We ran r2SCAN+rVV10 on Pm-3m Sr3SnO(110) on Fm-3m TiN(100) and found that its work of separation (WoS) is 0.649 J m-2, its shortest distance across the interface is 2.57 Å and its ΔΦ (Sr3SnO relative to TiN) is -0.892 eV.
We ran r2SCAN+rVV10 on I4/mmm Ca4P2O(001) on Fm-3m SrO(100) and found that its work of separation (WoS) is 0.767 J m-2, its shortest distance across the interface is 2.35 Å and its interfacial dipole energy is 1.72 eV.
When Fm-3m ScS(100) on P212121 BaGeO3(001) is calculated with r2SCAN+rVV10, the shortest distance across the interface is 2.12 Å and the interfacial dipole energy is 1.50 eV.
We ran r2SCAN with HSE06 band edges on IrO2 deposited on Si(110) (remark: this method failed a lab check: a barrier's change between two nitrides or other such compounds on Si or Ge) and found that its Schottky barrier height for electrons is 0.360 eV and its Schottky barrier height for holes is 0.759 eV.
We ran r2SCAN+rVV10 on Fm-3m NaBr(110) covered by P6_3/mmc MnSb(10-10) (remark: this method failed a lab check: work of separation) and found that its work of separation (WoS) is 0.475 J m-2.
When R-3 Zn2SiO4(12-3-1) covered by P6_3/mmc Zr(0001), lattice match 3 is calculated with r2SCAN+rVV10, the shortest distance across the interface is 2.09 Å and the interfacial dipole energy is 0.620 eV.
When I4/mcm W2B(101) on P42/mnm TaO2(110) is calculated with r2SCAN+rVV10, the work of separation (WoS) is 2.75 J m-2, the shortest distance across the interface is 2.12 Å and the ΔΦ (W2B relative to TaO2) is 0.741 eV.
When the P6_3/mmc Ru(10-10)/P4/nmm NaMgAs(001) interface is calculated with r2SCAN+rVV10 with HSE06 band edges (remark: this method failed a lab check: a barrier's change between two metals on one substrate), the Schottky barrier height for electrons is 0.0613 eV and the Schottky barrier height for holes is 1.69 eV.